Computed values

gaseous RhO(Me-amd)(CO)2, Me-amd: N,N'-dimethylacetamidinate | PBE0-D3(BJ)//ωB97X-D3(BJ) (remark: a species has a lower, rearranged form) | energy of the triplet relative to the singlet: 3.7 kJ/mol
HfO2 (space group Pca21), Mg on Hf's site next to Si on Hf's site, charge -1, spin 1/2, about C1 symmetry, nucleus: O with 1 Si at 1.89 Å and 2 Hf at 2.09 to 2.21 Å, 2.19 Å from the atom with the most spin | HSE06 (remark: this charge is never the stable one; the electron may be partly the host's own) | principal ¹⁷O hyperfine value (smallest in size): -14.5 MHz | principal ¹⁷O hyperfine value (middle in size): -15.2 MHz | principal ¹⁷O hyperfine value (largest in size): -138 MHz | core-polarization part of the isotropic ¹⁷O hyperfine coupling: 34.9 MHz
elementary step CH2* + O* → CH* + OH* on Ir(100) | harmonic transition-state theory on RPBE//rev-vdW-DF2 (remark: a lower minimum lies just before the saddle) | log10 of the forward rate constant in s⁻¹ (200 °C, per site at unit coverages): 7.5 | log10 of the forward rate constant in s⁻¹ (300 °C, per site at unit coverages): 8.4 | log10 of the forward rate constant in s⁻¹ (400 °C, per site at unit coverages): 9.0
2D α-In2Se3-like GaInS2Se with the bottom-to-top atomic sequence S-Ga-Se-In-S, fixed-lattice uniform reversal, polar form with bottom tetrahedral metal | r²SCAN+rVV10 (remark: not checked against measurements) | switching barrier (from the polar form): 427.24 meV per 5-atom cell | switching barrier (back from the reversed form): 7.09 meV per 5-atom cell
2H-tungsten disulphide, S vacancy, M_tot = 0 μ_B at q = 0, M_tot = 1 μ_B at q = -1 | r2SCAN | mass-weighted displacement ΔQ between the charge states (0/-1): 1.74 amu^½ Å | largest displacement of an atom between the charge states (0/-1): 0.07 Å
zinc(II) oxide, Be-for-Zn substitution, zero net charge | PBEsol (partly with r²SCAN force constants) + T-matrix (remark: not checked against measurements) | lowest resonant phonon-scattering frequency (sharp or broad, from the scattering phase shifts): 5.3 THz
ZrSiO4 (space group I41/amd), Y on Zr's site next to a vacancy of O, charge -1 | r2SCAN (remark: the vacancy's electrons may be shared out unevenly) | Bader charge of O (one atom 2.2 Å from the defect's centre): -1.52 e | Bader charge of Si (one atom 2.4 Å from the defect's centre): 1.86 e | Bader charge of O (mean over 2 atoms 2.4 Å from the defect's centre): -1.51 e | Bader charge of O (mean over 2 atoms 2.5 Å from the defect's centre): -1.51 e | Bader charge of Zr (one atom 2.9 Å from the defect's centre): 2.64 e | Bader charge of Si (one atom 3.0 Å from the defect's centre): 3.19 e
reaction of the F⁻ anion with the silicon nitride model compound SiF3-NHSiH3 to break the Si–N bond under aqueous conditions, with 4 extra explicit water molecules and 1 M etchant, via an associative route | r²SCAN-D4/SMD//B3LYP-D4 (remark: this method missed its lab check) | Gibbs energy of the third intermediate relative to the separated reactants (adduct, 25 °C): -57.4 kJ/mol | Gibbs energy of the fourth transition state relative to the separated reactants (Si-N breaks, 25 °C): -38.8 kJ/mol | Gibbs energy of the product complex relative to the separated reactants (25 °C): -55.8 kJ/mol
clean InP(110) slab, N atom (in H3N2; bonded to H and N, and to In of the surface) of the adsorbed product of the step N2H4 → NHNH2* + H* (N2H4 dissociates at a bond to H), coverage 0.68 × 10¹⁴ cm⁻² | r²SCAN+rVV10 (remark: the product may have lower forms) | bond length N-H: 1.02 Å | bond length N-N: 1.46 Å | bond length N-In (to the surface): 2.15 Å | height above the adsorbate-free surface's top heavy atom: 1.2 Å
the reaction Ti(CH3)2Cp2* + H* → Ti(CH3)Cp2* + CH4* on Si/Ti-terminated Ti5Si3(0001) | harmonic transition-state theory on r²SCAN+rVV10//rev-vdW-DF2 (remark: the same calculation in rev-vdW-DF2 missed its lab check on barriers; run without spin, with rev-vdW-DF2's change with spin added; the program warned about an electronic state; an adsorbate's ring lies on the surface, and has nearly left its metal) | log10 of the backward rate constant in s⁻¹ (300 °C, per site at unit coverages): -20.0
single Fe atom on unsupported 1H-phase WSe2 monolayer with one substitutional O at an upper-face Se site | r²SCAN+rVV10 (remark: this method missed its lab check) | binding energy (at its deepest site, against the free atom, positive if bound): 1.59 eV | energy relative to the free atom (at the transition state for passing through): -0.18 eV | energy relative to bulk Fe (at its deepest site): 3.30 eV | energy relative to bulk Fe (at the transition state for passing through): 4.70 eV | energy relative to an adatom on the pristine sheet (at its deepest site): -0.30 eV | energy relative to an adatom on the pristine sheet (at the transition state for passing through): 1.10 eV
gaseous Al2(C11H23NO3)2(Me)2 (C11H23NO3 has SMILES COCCN(CC(C)(C)[O-])CC(C)(C)[O-]), derived from the crystal (space group P-1, 1 formula unit per primitive cell) | rev-vdW-DF2 | dipole moment: 0.00 D | lowest harmonic wavenumber: 17 cm-1 | mean Al-O bond length: 1.846 Å | mean Al-C bond length: 1.986 Å | mean Al-N bond length: 2.304 Å
otherwise H-covered Ge(001)-2×1, reaction SiH2Cl* + H* → SiH2* + HCl(g) (elimination from an adsorbed fragment; the group's Cl leaves with the other site's H) at neighbouring atoms of two dimers in one row (Ge-SiH2Cl and Ge-H), 2.56 nm² cell | r²SCAN+rVV10 (remark: not checked against measurements; the path ends above the lowest product, and the step's own rise may be far lower; the path's product lies well above the lowest) | overall barrier (largest rise from any state to a later one, desorption included): 3.01 eV
Si(OSiH3)(OH)F-OSiH3 + 2 HF reaction (aqueous, Si-O cleavage, SiO2 cluster model), microsolvated by 3 additional H2O, c(preassociated etchant) = 1 mol/L, associative path | LC-ωPBE-D3(BJ)/SMD//B3LYP-D4 (remark: this method missed its lab check; the change with temperature is unreliable) | log10 of the Eyring rate per bond in s⁻¹ (80 °C, 1 mol/L of preassociated etchant): 3.2
amorphous mixed oxide of indium, gallium and zinc in the atomic proportions 3:1:2, O atom (bonded to 1 In, 1 Ga and 2 Zn; to 2 In and 2 Zn without the defect; 2.83 Å from the defect) at interstitial H (charge -1; as a hydroxyl; nearest metals In at 2.5 Å, In at 2.6 Å, Zn at 2.6 Å, Zn at 2.7 Å and Zn at 2.7 Å) | HSE06 on r²SCAN geometries (remark: such values missed their lab check; a learned potential made the glass; metals trap two of the electrons, and in HSE06 such forms are almost never as stable as charge +1; includes a lasting rearrangement of the glass) | quadrupole coupling C_Q of ¹⁷O: 2.27 MHz
bare W(110) following iodine adsorption, 4.7 × 10¹⁴ cm⁻² I added, reaction 1/2 I2(g) → I(surface), A = 0.85 nm² per surface cell | r²SCAN+rVV10 (remark: this method missed its lab check) | mean reaction energy (from zero up to this coverage): -2.72 eV | mean reaction energy (from 3.5 per nm² up to this coverage): -2.69 eV